First-principles data

D022 VPt3 in I4/mmm, (101) surface, ending in half a plane of V over Pt / DFT (r2SCAN) / change in distance of the outermost V atoms from the slab midplane on relaxation: -0.35 Å
Ba3(AsO4)2 (tribarium diarsenate) in R-3m, No. 166, silicon at the arsenic position / r²SCAN with HSE06 band edges (remark: further charges may be stable) / zero-phonon line for electron capture in charge state 0: 4.71 eV / Franck–Condon shift for electron capture at charge 0: 1.11 eV / avg. phonon energy (e⁻ capture at q = 0): 53 meV / lower limit on the Huang–Rhys factor for electron capture by a center of charge 0: 21.1 / classical electron capture barrier for charge state 0: 2.92 eV / vertical emission energy for radiative electron capture by the 0 state: 3.60 eV
stannite copper manganese tin selenide, (1 1 0) surface, terminated by Cu2Se1.5 (out of Cu2Se2) over MnSnSe2 / DFT (r2SCAN) / vacuum work function: 5.53 eV
MoN (molybdenum mononitride) in P6_3/mmc, No. 194, isolated Mn impurity / DFT (r2SCAN) (remark: it replaces Mo; with a chemical potential of 0.0 eV for the replaced atom) / ΔH_sol (elemental solute reference): -0.27 eV
Sr2As in I4/mmm, No. 139, (1 0 1) surface, terminated by half a plane of Sr over Sr and As / r²SCAN+rVV10 / tensile surface stress τ averaged over in-plane directions: 1.0 N/m
AgPS in Pnma, No. 62, bromine at the sulfur position, growth conditions giving the lowest defect formation energy / r²SCAN with HSE06 band edges / defect formation enthalpy with the Fermi energy at midgap: 1.34 eV
monoclinic ZrO2 in P21/c, Ca on Zr's site next to Si on Zr's site / PBE0 (remark: some electrons of Ca_Zr–Si_Zr(-3) may be the host's own) / binding energy (Ca_Zr²⁻ + Si_Zr⁻ → (Ca_Zr-Si_Zr)³⁻, positive if bound): 0.19 eV
Zr0.233Ta0.767C in Fm-3m, No. 225, random-alloy phase / DFT (r2SCAN) / average Zr–C bond length: 2.29 Å / average Ta–C bond length: 2.25 Å